DFT results

According to SevenNet-l3i5 (machine-learned potential), CsCd2BO3Cl2 [R32] has a volume of 28.5 Å³/atom.